r²SCAN+rVV10 run on AgInCr4Te8 (F-43m, No. 216) finished: magnetization M = 0.9 Bohr magnetons per atom